Computed values

When initially bare Si(111), with adatoms and rest atoms (2×2), after adsorbing 7.8 HBr per nm² (1.53 nm² cell) is calculated with HSE06//r²SCAN+rVV10 (remark: a rebuilt layer, which a real surface needn't reach; r2SCAN+rVV10 missed its lab check on level shifts), the highest occupied level of the slab's upper half (relative to vacuum) is -6.04 eV and the lowest unoccupied level of the slab's upper half (relative to vacuum) is -4.26 eV. When selenium-doped AlP (F-43m) with a dopant concentration of 3.8×10²⁰ atoms/cm³ (1.56% of the phosphorus replaced) (non-SOC calculation, ordered array of neutral impurities, host at its undoped r2SCAN lattice constants) is calculated with r2SCAN (remark: not checked against measurements), the Fermi level above the conduction band edge (undoped host with as many electrons in rigid bands) is 0.234 eV and the density of states at the Fermi level (undoped host with as many electrons in rigid bands) is 2.7e+21 per eV per cm³. We ran r²SCAN+rVV10 on a surface O atom (bonded to Ga, and to Mo of the adsorbate; 0.2 Å above the adsorbate-free surface's top heavy atom) beside intact adsorbed MoO2Cl2 on adsorbate-free β-Ga₂O₃(010) (adsorbate coverage of 0.73 per nm²) (remark: the surface is metastable, as it has a lower form; at best metastable, as a reacted form is lower) and found that its bond length O-Ga is 1.85 Å and its bond length O-Mo (to the adsorbate) is 1.88 Å. We ran rev-vdW-DF2 on an adlayer of CO on aluminum-terminated ZrAl₃(110) with the D0₂₃ structure (slab cell with a surface area of 1.47 nm²) (remark: not checked against measurements) and found that its mean adsorption energy per adsorbate (negative if bound) (0.7 per nm²) is -1.08 eV, its mean adsorption energy per adsorbate (negative if bound) (2.0 per nm²) is -1.05 eV, its mean adsorption energy per adsorbate (negative if bound) (4.1 per nm²) is -0.92 eV, its mean adsorption energy per adsorbate (negative if bound) (6.1 per nm²) is -0.86 eV, its mean adsorption energy per adsorbate (negative if bound) (8.2 per nm²) is -0.84 eV and its mean adsorption energy per adsorbate (negative if bound) (10.2 per nm²) is -0.82 eV.